Simulation summary

According to PBEsol on HSE06 geometries, an interstitial lithium atom next to a substitutional nitrogen impurity at the oxygen site in beta-gallium sesquioxide (charge +1, spin 1/2, on the O site with 3 Ga at a mean 1.87 Å, about C1 symmetry, nucleus: Ga with 3 O at 1.83 to 1.86 Å and 1 N at 1.89 Å, 1.89 Å from the atom with the most spin) (remark: the isotropic part lacks core polarization) has a ⁶⁹Ga isotropic hyperfine coupling of -114 MHz and a ⁶⁹Ga anisotropic hyperfine parameter b (A∥ = a + 2b) of 2.75 MHz.
At the ωB97M-V//r2SCAN+rVV10 level, the ligand transfer F* + Hacac → acac* + HF, which hands acac to a top Sc atom (originally bonded to 6 F) on ScF3(100) at its sixfold site (1.62 nm² cell) (remark: r2SCAN+rVV10 missed its lab check on barriers; a higher saddle may lie on the way; a lower path may exist; a more strongly bound state lies off this path; the barrier may be largely the molecule's release from another site; the saddle covers only part of the step) shows an overall barrier height with desorption, max(Ej − Ei) for state j after state i of 0.96 eV.
At the PBEsol level, migration of the hafnium interstitial in calcium difluoride (CaF2) (Fm-3m) (path: the lowest for long-range travel, charge +2) (remark: a rival form or path lies close; not checked against measurements) shows a volume of migration, defined as +∂Em/∂p of 12.1 Å^3.
At the PBEsol ΔSCF on HSE06 geometries level, an O atom (bonded to 1 Al at 1.82 Å and 2 Zr at 2.09 to 2.11 Å; 0.2 Å from the defect's centre; at the interface) at an O vacancy (charge +1; spin moment 1 μB; 0.1 Å into the amorphous Al2O3 from the interface) in a stack of a-ZrO2/a-Al2O3 stack (remark: atoms' shifts narrowly missed their lab check; one small model of the interface; the mean of any spin-split line; atoms move off their sites; the defect has rebonded away from its first site) shows an EB − ⟨EB⟩ for O 1s (average taken inside the amorphous ZrO2 without the defect) of 0.71 eV.
At the r2SCAN molecular dynamics level, the recoil ejection of SiH2F from the surface of H-covered Si(110) (one H on each first-layer Si) after incorporating 3.2 HF units per nm² of surface (single 5.3 eV recoil event, entire SiH2F fragment knocked perpendicularly away from the surface, initially held by 1 Si–Si bond with its Si atom 0.95 Å lower than the highest atom, lateral cell area 1.25 nm², 0 K) shows a normal component of the SiH2F kinetic energy after 148.3 fs of 0.39 eV.
According to r2SCAN+rVV10, a surface Hf atom (bonded to 6 O, and to O of the adsorbate; 1.8 Å below the adsorbate-free surface's top heavy atom; one of 2 alike) beside reacted 2,2,6,6-tetramethyl-3,5-heptanedione (enol) (split into C11H19O2 (on Hf) and H (on O)) on surface-hydroxylated m-HfO2(-111) (2.3 OH_t and 2.3 OH_br per nm²) (coverage = 0.57/nm2) (remark: other products may be lower) has a shortest Hf–O bond of 2.07 angstrom, a largest bonded Hf–O distance of 2.29 angstrom and a substrate–adsorbate bond distance d(Hf–O) of 2.25 angstrom.
According to r2SCAN, an In atom (bonded to 5 O; 3.37 Å from the defect) at an O vacancy holding one H (charge +1; as H on metal; the missing O was bonded to 2 In and 1 Zn; nearest metals Zn at 1.9 Å, In at 2.2 Å, In at 2.5 Å, Zn at 3.2 Å and In at 3.2 Å) in a-In-Zn-O (cation ratio In:Zn = 5:1) (remark: such values missed their lab check, which had only other elements; a learned potential made the glass) has a ¹¹⁵In quadrupolar coupling constant C_Q of -217 MHz and a quadrupolar asymmetry of 0.72.
According to r2SCAN on HSE06 geometries, a substitutional beryllium impurity at the indium site in c-diindium trioxide (charge +1, spin 1, on the In site with 6 O at a mean 2.19 Å, about C1 symmetry, nucleus: O with 4 In at 2.16 to 2.29 Å, 2.62 Å from the atom with the most spin) (remark: a lower, rearranged state exists; in a test radical the isotropic part was over 25% off the all-electron value) has an isotropic hyperfine parameter a for ¹⁷O of -11.5 MHz and an electron–nuclear dipolar coupling constant T for ¹⁷O (A∥ = A_iso + 2T) of -11.6 MHz.
According to PBE0-D3(BJ)//ωB97X-D3(BJ), the product complex of the gas-phase ligand exchange Sc(Me-amd)Cp2 + SiH2Cl2 → ScCp2Cl + SiH2ClN(C(CH3)(NCH3))(CH3) (singlet; Me-amd: N,N'-dimethylacetamidinate) (remark: not checked against measurements) has a relative enthalpy ΔH at 298 K (isolated reactants taken as zero) of -62.5 kJ mol⁻¹.
At the PBEsol level, a single tungsten adatom on Cu(100) whose surface layer is a quarter Ta (remark: not checked against measurements; a lower site may have been missed; the adatom is metastable, as it's lower once it enters or rearranges the surface; it may sink or react before it hops; the adatom is partly embedded, or the surface buckles under it; probably depends on the cell's size; the added element's arrangement is assumed) shows a minimum activation energy for surface diffusion by hopping of 0.577 eV.
According to PBEsol, Be-doped rock-salt SrO (2 Be replacing Sr in 16 formula units) (single quasirandom supercell, fully relaxed at zero pressure, P-1 phase, pseudocubic lattice parameters a ≤ b ≤ c) (remark: the same calculation in r2SCAN+rVV10 missed its lab check) has an a-axis soft-mode frequency of 206 cm^-1, a frequency of the soft mode polarized along b of 176 cm^-1, a frequency of the soft mode polarized along c of 205 cm^-1, a fractional soft-mode contribution to ε_ion along a of 0.25, a soft-mode fraction of the ionic dielectric constant along b of 0.17 and a proportion of the ionic dielectric response along c arising from the soft phonon of 0.25.
According to ωB97M-V//ωB97X-D3(BJ) (ωB97X-V for some structures), an intermediate in the gas-phase ligand metathesis WBr5 + AlH(CH3)2 → WHBr4 + Al(CH3)2Br (doublet, with both the old and the new bonds, off the path) (remark: not checked against measurements; strong spin-orbit coupling is left out) has a relative enthalpy ΔH at 298 K (isolated reactants taken as zero) of -160.7 kJ mol⁻¹.
At the LC-ωPBE-D3(BJ)/SMD//B3LYP-D4 level, the aqueous cleavage of the Ge-O bond of Ge(OH)3-OSiH3 (a cluster model of SiGe's oxide) by HF (2 further explicit waters, etchant at 1 mol/L, associative path) (remark: this method missed its lab check) shows a reactant-complex free energy at 25 °C, referenced to the free reactants of 27.3 kJ mol⁻¹, a relative Gibbs energy of TS1 (Ge-F bond forming and H transfer, 25 °C, separated reactants taken as zero) of 41.1 kJ mol⁻¹, a Gibbs free energy of the first intermediate (adduct) relative to the separated reactants at 25 °C of 34.4 kJ mol⁻¹, a G(INT2, adduct) − G(separated reactants) at 25 °C of 28.4 kJ mol⁻¹, a TS3 free energy vs. free reactants (Ge-O bond rupture, 25 °C) of 34.8 kJ mol⁻¹ and a ΔGPC relative to isolated reactants (T = 25 °C) of 28.7 kJ mol⁻¹.
According to B3LYP-D4/C-PCM with 12 explicit outer waters, [Fe(CH2N5)(CH3N5)(OH)2(H2O)2] in water (octahedral, sextet, ligand bound by 2 ring N, protonated at ring N; ligand, in any protonation state: 5-aminotetrazolate) has an average Fe–N bond distance to the ligand ring of 2.161 angstrom, a mean Fe–O(hydroxo) distance of 1.921 angstrom, an average Fe–OH₂ bond length of 2.189 angstrom, a number of H-bonds donated by the solute to the outer waters of 7 and a hydrogen-bond number NHB (donor: outer waters, acceptor: solute) of 6.
At the r2SCAN level, an In atom (bonded to 5 O and 1 H; to 6 O without the defect; 1.96 Å from the defect) at an O vacancy holding one H (charge -1; as H on metal; the missing O was bonded to 1 In, 1 Ga and 1 Zn; nearest metals Zn at 1.5 Å, In at 2.1 Å, Ga at 2.5 Å, Zn at 3.3 Å and Zn at 3.4 Å) in amorphous indium gallium zinc oxide with an atomic ratio of In:Ga:Zn = 5:1:3 (remark: such values missed their lab check, which had only other elements; a learned potential made the glass; it may ionize in a larger cell; metals trap two of the electrons, and in HSE06 such forms are almost never as stable as charge +1) shows a ¹¹⁵In quadrupolar coupling constant C_Q of -116 MHz and a quadrupolar asymmetry of 0.43.
According to RPBE//rev-vdW-DF2, the reaction CHCHCCCHCHCCH* → CHCCHCHCC* + C2H2* on Rh(100) has an Ea from the adsorbed reactant of 1.03 eV.
At the CCSD(T)//ωB97X-D3(BJ) level, the gas-phase dissociative ionization e⁻ + RuCpH(CO) → RuH(CO) + Cp⁺ + 2 e⁻ (remark: not checked against measurements; some of this molecule's thresholds have a large triples correction) shows a thermochemical threshold Eth(0 K) of 12.41 eV.
According to r2SCAN on HSE06 geometries, substitutional molybdenum in diamond (carbon) (charge 0, spin 1, about Td symmetry, nucleus: C with 4 C at 1.53 to 1.55 Å, 4.38 Å from the atom with the most spin, mean of 12 alike) (remark: in a test radical the isotropic part was over 25% off the all-electron value) has a carbon-13 contact hyperfine coupling of 0.73 MHz and a ¹³C anisotropic hyperfine parameter b (A∥ = a + 2b) of 0.22 MHz.
At the HSE06-D3(BJ)//r2SCAN+rVV10 level, the reaction O-H* + O-Ti(C5Me5)(OMe)2* → (O)2Ti(C5Me5)(OMe)* + MeOH (later ligand exchange; following O-H* + Ti(C5Me5)(OMe)3 → O-Ti(C5Me5)(OMe)2* + MeOH; the grafted Ti is bonded to one O of the surface) on a-SiO2 slab with a surface OH concentration of 4.1 per nm² (lateral cell size 1.45 nm²) (remark: not checked against measurements; one patch of a glass that a learned potential made) shows a reaction energy to the separated products, at the best site found of 0.96 eV.
At the r2SCAN+rVV10//rev-vdW-DF2 level, the reaction Ru(chd)(CO)3* → Ru(cyclo[CH2CHCHCHCHCH])(CO)3* + H* on Ru(10-15) precovered with 5.9 NH per nm² (1.69 nm² cell, chd: 1,3-cyclohexadiene) (remark: the same calculation in rev-vdW-DF2 missed its lab check on clean surfaces' barriers; the layer rearranges into a higher form than its reference, and a lower one may exist; an adsorbed state may be short-lived; the search may have missed a lower arrangement of the layer; DFT didn't follow the whole path) shows an Ea from the adsorbed reactant of 1.41 eV.
According to HSE06, the gallium vacancy next to a substitutional oxygen impurity at the nitrogen site in gallium mononitride (GaN) (overall spin moment 1 μB when the defect charge is +1, 2 μB when it is 0) (remark: the spin is unsure; may be a broken-symmetry spin state; such energies were too low in their lab check) has a photon energy of vertical emission on electron capture at charge +1, if radiative of 1.89 eV, an E_opt (vertical), electron photoionization to the conduction band from charge 0 of 2.97 eV, a classical (Franck-Condon) emission energy for radiative hole capture at charge 0 of 0.24 eV and a vertical optical ionization energy, hole to the valence band, initial charge state +1 of 1.32 eV.
According to r2SCAN+rVV10, an individual Y atom on the (100) surface of Al (remark: this method missed its lab check on barriers) has a minimum activation energy for surface diffusion by hopping of 0.453 eV and an energy barrier for the exchange mechanism with a surface atom of 0.392 eV.
According to r2SCAN molecular dynamics, the As recoil in aluminium arsenide (AlAs) (F-43m) (PKA coordinated by 4 Al, 144-atom supercell, 0 K, recoil direction [0.17 -1 0.01], 48° from the direction to a bonded neighbor, impact parameter 1.6 Å with the Al atom 4.4 Å ahead, single trajectory, PKA energy 17.2 eV) has a displacement of the primary knock-on atom from its lattice site at 6.41 fs of 0.42 angstrom, a displacement of the primary knock-on atom from its lattice site at 8.15 fs of 0.53 angstrom, a displacement of the primary knock-on atom from its lattice site at 11.72 fs of 0.76 angstrom, a displacement of the primary knock-on atom from its lattice site at 19.39 fs of 1.20 angstrom, a displacement of the primary knock-on atom from its lattice site at 27.86 fs of 1.64 angstrom and a displacement of the primary knock-on atom from its lattice site at 39.62 fs of 2.20 angstrom.
At the HSE06 level, an interstitial fluorine atom in GaAlSb2 (P-4m2) (ordered compound, μi set to the pure elements) (remark: a lower state may be missing; not checked against measurements) shows a defect formation energy at mid-gap of -3.01 eV, an equilibrium charge state for a mid-gap Fermi level of -1 e, an energy of formation for net charge +1 with the electron chemical potential at the VBM of -2.65 eV and an energy of formation for net charge -1 with the electron chemical potential at the VBM of -2.47 eV.
At the HISS level, Si occupying one C site near the interface between (1-100)-oriented 4H-SiC and its SiO2 overlayer (on the 4H-SiC side, 2.1 Å from interface 2, site with 4 Si nearest neighbors) (remark: one site in one model; a metastable level in HSE06; includes a wider rearrangement of the stack; its rebonding leaves an atom further out short of a bond; not converged with the cell's size; its depth differs with its charge; the same calculation in HSE06 missed its lab check) shows a thermodynamic transition level ε(+4/+3) relative to the 4H-SiC valence band maximum of 0.56 eV.
At the r2SCAN+rVV10 level, a substitutional niobium impurity at the magnesium site in MgZnSe2 (P-4m2) (alloy with an ordered atomic arrangement) (remark: the spin is unsure) shows a Nb site-projected magnetic moment inside the PAW augmentation sphere, defect charge 0 of 1.91 Bohr magnetons.
At the r2SCAN level, an O atom (bonded to 3 Ga; 3.15 Å from the defect) at interstitial H (charge +1; as a hydroxyl; nearest metals Ga at 2.4 Å, Ga at 2.4 Å, Ga at 2.8 Å, Ga at 3.0 Å and Ga at 3.1 Å) in a-Ga-Zn-O (cation ratio Ga:Zn = 5:1) (remark: such values missed their lab check; a learned potential made the glass) shows a ¹⁷O quadrupole coupling constant (C_Q) of 4.76 MHz and a quadrupolar asymmetry of 0.52.
According to r2SCAN+rVV10, a shorted capacitor of tetragonal (P4mm) KNbO3 (001) between Ni-ended NiAl(001) electrodes (16 cation planes thick, ending in NbO2 below and KO above, CsCl-type NiAl strained to fit the film, abrupt single-domain model, polarized toward the top interface, reached by spontaneous reversal from the opposite polarity, at the interface that the polarization points toward) (remark: not checked against measurements) has an areal number density of film O to electrode Ni contacts of 6.3 per nm², a minimum O(film)–Ni(electrode) interatomic distance d_min of 2.02 angstrom, an average O(film)–Ni(electrode) contact distance of 2.02 angstrom, an areal number density of film K to electrode Ni contacts of 31.7 per nm², a minimum K(film)–Ni(electrode) interatomic distance d_min of 2.52 angstrom and an average K(film)–Ni(electrode) contact distance of 3.35 angstrom.
According to r2SCAN, an In atom (bonded to 5 O; 2.80 Å from the defect) at an O vacancy with one H 2.1 Å away (charge -1; as H on metal; the missing O was bonded to 2 In and 1 Ga; the metals nearest to the vacant site are Ga at 1.5 Å, In at 1.7 Å, In at 2.3 Å, Ga at 3.8 Å and In at 3.9 Å) in amorphous indium gallium zinc oxide with an atomic ratio of In:Ga:Zn = 2:1:1 (remark: not checked against measurements; a learned potential made the glass; metals trap two of the electrons, and in HSE06 such forms are almost never as stable as charge +1; without the cell's charged background, about 0.2 eV higher per unit of positive charge; with the core hole its sign may differ) has an In 1s BE shift (initial state only) vs. mean In BE of the defect-free film of 0.11 eV and an initial-state In 1s core-level shift (CLS) from the same atom's binding energy in the pristine structure of 0.11 eV.
According to HSE06 on r2SCAN geometries, an In atom (bonded to 6 O; 3.85 Å from the defect) at an O vacancy with two H 4.3 Å away (charge 0; as two H on metals; the missing O was bonded to 4 In; the metals nearest to the vacant site are In at 2.2 Å, In at 2.7 Å, In at 2.7 Å, In at 2.9 Å and Zn at 3.0 Å) in a-In-Zn-O (cation ratio In:Zn = 1:2) (remark: such values missed their lab check, which had only other elements; a learned potential made the glass; includes a lasting rearrangement of the glass) has a ¹¹⁵In quadrupolar coupling constant C_Q of 212 MHz.
According to r2SCAN+rVV10, the reaction O-H* + (O)2SiHCl* → (O)3SiH* + HCl (later ligand exchange; following O-H* + SiHCl3 → O-SiHCl2* + HCl and then O-H* + O-SiHCl2* → (O)2SiHCl* + HCl; the grafted Si is bonded to two O of the surface) on OH-terminated α-Al2O3(0001) with a bridging-OH coverage of 15.3 per nm² (lateral cell area of 1.37 nm²) has a d(Si-O) of the new bond, product of 1.64 angstrom.
At the HSE06 ΔSCF on r2SCAN+rVV10 geometries level, a C atom (in C3H9Si; bonded to 3 H and Si; one of 3 alike) of reacted SiHMe3 (split into C3H9Si (on O) and H (on La)) on clean hexagonal La2O3(0001) (coverage = 0.83/nm2) (remark: its lab check passed, but had no case like this; other products may be lower; a little less sure, as it converged slowly) shows a C 1s core-level binding energy (CLBE, from the surface's pre-adsorption vacuum level, aligned to one measured peak) of 288.98 eV.